Simulation summary

When the (10-10) face of rhombohedral Mg4Rh2PtAu intermetallic [R-3m] (film thickness 3.8 Å) is calculated with r2SCAN meta-GGA, the surface energy is 1.64 J/m².
When the (1 0 0) face of tetragonal ordered In0.4Ga0.6Sb [I-4m2] (film thickness 4.4 Å) is calculated with PET-MAD-S 1.6 (machine-learned potential), the surface energy is 0.43 J/m².
When the (0 0 1) face of tetragonal Ru5Pt4 intermetallic [I4/mmm] (film thickness 7.6 Å) is calculated with HSE06 hybrid DFT (remark: doubtful: it includes the strain energy of another functional's geometry), the surface energy is 2.88 J/m².
We ran DFT (PBEsol) on the (1 0 0) face of tetragonal Ba4PBiO [I4mm] (film thickness 12.8 Å) and found that its surface energy is 0.55 J/m².
We ran MACE-MPA-0 (machine-learned potential) on the (11-20) surface of UCuGa [P63/mmc] (6.9 Å film) and found that its surface energy is 1.43 J/m².
We ran HSE12s on the (0 0 1) face of monoclinic Ba2Sr8Mg intermetallic [C2/m] (film thickness 8.7 Å) (remark: doubtful: it includes the strain energy of another functional's geometry) and found that its surface energy is 0.44 J/m².
When the (10-10) face of hexagonal Ca6PdBi2 intermetallic [P-62m] (film thickness 14.5 Å) is calculated with PET-OMat-S (machine-learned potential), the surface energy is 0.43 J/m².
We ran HSE12s on the (1 0 0) face of orthorhombic La3Pt3Ni intermetallic [Imm2] (film thickness 10.1 Å) (remark: doubtful: it includes the strain energy of another functional's geometry) and found that its surface energy is 1.13 J/m².